[r²SCAN] InGa4As5 (space group Cm), Se substituting for As (site 4 of 5), 1 in 15: lattice constant a = 13.53 Å, lattice constant b = 4.103 Å, lattice constant c = 9.999 Å, mean distance from the doped site to its 4 nearest neighbours = 2.615 Å, change in volume per atom = 1.753 %
[r²SCAN] NiTeO2 (space group R-3m, #166), N substituting for O, 1 out of 16 (remark: doubtful): substitution energy = 3.56 eV